Calculated properties

SevenNet-0 (machine-learned potential) gives YbCs3F6 (Fm-3m) (remark: doubtful: the cell is unstable against strain in DFT) a polycrystalline longitudinal elastic wave velocity vl of 2.809 km/s, a speed of sound (shear waves, polycrystal) of 1.351 km/s and a θD from the mean sound velocity of 155.9 K.
PET-OMat-S (machine-learned potential) gives NiNbSi (F-43m) a bulk modulus K of 181 GPa.
GGA-PBEsol predicts that ZnBe3O4 (I-42m) (under biaxial strain of +1.5% in the (001) plane) (remark: without LO-TO splitting) has an ω_max(Γ) of 768 cm⁻¹.
PET-MAD-S 1.6 (machine-learned potential) gives La5N4As (C2/m) a frequency of the lowest Γ-point optical mode (negative values denote imaginary frequencies) of 24.39 cm⁻¹.